First-principles data

Ti2NiS2Se2 [Cm, No. 8], uniaxial strain ε = -1% along [100]; GGA-PBE; density of electronic states g(E) within roughly 0.2 eV on either side of the Fermi level 0.382 states/eV per atom
CuGaRbAs2 [P-4m2, No. 115]; GGA-PBEsol (remark: doubtful); density of electronic states g(E) within roughly 0.2 eV on either side of the Fermi level 0.193 states/eV per atom
ZrW2MoN4 [P3m1], +3% uniaxial strain along [11-20]; r²SCAN; density of electronic states g(E) within roughly 0.2 eV on either side of the Fermi level 0.375 states/eV per atom; elastic strain energy 12.65 meV atom⁻¹; uniaxial stress (tension positive) 12.53 GPa
NiCuRu2 [Pmmm, No. 47]; PW91; density of electronic states g(E) within roughly 0.2 eV on either side of the Fermi level 1.158 states/eV per atom; average Fermi velocity 3.353 10⁵ m/s
LaAl2TiO6 [P3m1]; r²SCAN+rVV10; density of electronic states g(E) within roughly 0.2 eV on either side of the Fermi level 0.211 states/eV per atom
Heusler FeCo2Ge [Fm-3m]; WC (remark: doubtful); density of electronic states g(E) within roughly 0.2 eV on either side of the Fermi level 0.920 states/eV per atom; spin polarisation near the Fermi level -57.30 %
AlCuCoIr [F-43m, No. 216]; GGA-PBE; density of electronic states g(E) within roughly 0.2 eV on either side of the Fermi level 1.058 states/eV per atom; average Fermi velocity 2.620 10⁵ m/s; spin polarisation near the Fermi level -66.23 %; maximum site-projected spin moment 0.968 μB; directionally averaged bare plasma frequency 4.790 eV; direction-averaged ρλ 8.836 10⁻¹⁶ Ω m²
PtNbTe4 [P2/m, No. 10]; LAK; density of electronic states g(E) within roughly 0.2 eV on either side of the Fermi level 0.583 states/eV per atom